Q: What does r2SCAN give for an O atom (bonded to 2 In and 2 Zn; 3.89 Å from the defect) at interstitial H (charge +1; as a hydroxyl; nearest metals Ga at 2.3 Å, In at 2.5 Å, In at 2.8 Å, In at 3.1 Å and Zn at 3.2 Å) in amorphous InGaZnO4 cooled from the melt at 3 K/ps (remark: not checked against measurements; a learned potential made the glass; without the cell's charged background, about 0.2 eV higher per unit of positive charge; with the core hole its sign may differ)?
A: The initial-state O 1s binding energy relative to the average for oxygen in the defect-free film is -0.03 eV and the ΔEB(O 1s, initial state) with respect to the same site in the defect-free cell is 0.17 eV.